Calculated properties

Within DFT-PBEsol, MgZrTiO5 (#36) (at 2 GPa) (remark: without LO-TO splitting) is found to have a highest phonon wavenumber at q = 0 (without LO–TO splitting) of 752 cm^-1.
Within DFT-PBEsol, ScInAl2N4 (#12) (at 6 GPa) (remark: without LO-TO splitting) is found to have a highest phonon wavenumber at q = 0 (without LO–TO splitting) of 674 cm^-1.